NaCl-type lanthanum antimonide, (001) biaxial strain, ε = -2% by PBE -> lowest zone-centre optic mode frequency (negative when imaginary) 109.3 1/cm
MgTiInC (space group P-6m2) by SevenNet-l3i5 (machine-learned potential) -> E_f -0.24 eV atom⁻¹